{"compound": "Ag1 Au2 Sr1 Zn2 (10-10) surface", "space_group": "No. 164", "system": "7.7 Å thick", "method": "LDA", "density of states within about 0.2 eV of the Fermi level [states/eV per atom]": 0.378}
{"compound": "Co1 Fe3 Pt4", "space_group": "No. 123", "method": "EAM (force field)", "volume [Å³/atom]": 12.8}
{"compound": "Al4 As2 Ga1 Sb3 (010) surface", "space_group": "No. 8", "system": "6.3 Å thick", "method": "HISS+SOC", "ionization energy [eV]": 5.62}
{"compound": "Cd1 Hg2 S3", "space_group": "No. 9", "method": "HISS+SOC", "calculated band gap [eV]": 1.34}
{"compound": "Ru2Co3NiAl6", "space_group": "Pmmm", "system": "Ga substituting for Al (next to 6 Al, 4 Co, 2 Ni and 2 Ru), 1 in 12", "method": "HSE06", "density of states within about 0.4 eV of the Fermi level [states/eV per atom]": 0.261, "spin polarisation near the Fermi level [%]": -12.17, "net spin moment of the cell [μB]": 4.718, "largest spin moment on one atom [μB]": 1.255}
{"compound": "Mg1 Rh2 Zn2 (100) surface", "space_group": "No. 127", "system": "6.9 Å thick", "method": "GGA-PBEsol", "surface energy [J/m2]": 1.77}
{"compound": "As1 Cu3 S4", "space_group": "No. 215", "method": "GGA-PBEsol", "calculated band gap [eV]": 0.00, "measured": "As1 Cu3 S4 (phase not stated): band gap = 1.24 eV (298 K)"}
{"compound": "SnS", "space_group": "I4/m", "system": "(110) surface, 11.8 Å film", "method": "MS-PBEl", "electron affinity [eV]": 3.71, "measured": "SnS (Pnma): electron affinity = 3.65 eV (single crystal, 300 K, XPS and IPES)"}
{"compound": "Al1 As2 Ga2 N1", "space_group": "No. 156", "method": "MACE-MPA-0 (machine-learned potential)", "elastic constant C44 [GPa]": 28.49, "Poisson's ratio (Hill average)": 0.362, "Vickers hardness (empirical estimate) [GPa]": 3.294}
{"compound": "Co1 Rh2 (10-10) surface", "space_group": "No. 164", "system": "4.6 Å thick", "method": "GGA-PBEsol", "calculated band gap [eV]": 0.00}
{"compound": "Mn1 P1 S3", "space_group": "No. 12", "system": "Sn atom occupying a Mn lattice site, site fraction 1/6", "method": "r2SCAN+rVV10", "substitution energy [eV]": 2.08}
{"compound": "F1 H5 Rb2 Si1", "space_group": "No. 107", "method": "HSEsol", "calculated band gap [eV]": 3.65}
{"compound": "Br4 Sb4 Se3 Te1", "space_group": "No. 156", "method": "LDA", "bulk modulus [GPa]": 30}
{"compound": "Ba2Sr2Zn", "space_group": "Fmmm", "method": "GGA-PBEsol", "volume [Å³/atom]": 44.8}
{"compound": "Ca1 In12 La3", "space_group": "No. 123", "system": "neutral La vacancy defect (site 1 of 2), relative to the pure elements, supercell of 32 atoms", "method": "SOGGA11", "remark": "doubtful: it includes the strain energy of another functional's geometry", "defect formation energy [eV]": 2.45}
{"compound": "N6 W1 Zr3", "space_group": "No. 36", "method": "HSE06", "lattice constant a [Å]": 8.562, "lattice constant b [Å]": 10.91, "lattice constant c [Å]": 5.303, "density [g/cm³]": 7.262, "mean distance to the nearest neighbour [Å]": 1.977, "mean distance from W to its 4 nearest neighbours [Å]": 1.854}